Simulation summary

HSE06-D3(BJ)//r²SCAN+rVV10 with a ωB97M-V cluster correction gives the reaction Br* + H* → HBr(g) (recombinative desorption) at two bonded surface atoms (Si-Br and Si-H) on otherwise H-terminated Si(110) (1.25 nm² supercell) (remark: r2SCAN+rVV10 missed its lab check on barriers; the saddle may be that of another motion) a forward activation energy of 3.02 eV, a reverse activation energy from the adsorbed products of -0.04 eV and an overall reaction barrier, maximum energy rise from any state to a subsequent state, including product desorption of 3.22 eV.
ωB97M-V//r²SCAN+rVV10 predicts that the ligand transfer O* + PCl3 → O-PCl2* + Cl*, which hands Cl to a top Si atom (originally bonded to 4 O) on amorphous SiO₂ containing 1.4 free OH per nm² (1.45 nm² supercell) (remark: not checked against measurements; one patch of a glass that a learned potential made; the site is in a strained three-membered ring; the surface is metastable, as it has a lower form) has an activation barrier relative to the adsorbed state of 1.59 eV, a saddle-point energy relative to the separated reactants of 1.05 eV, an Ea,rev of 2.68 eV and a highest overall barrier between any state and a later state on the energy profile of 1.59 eV.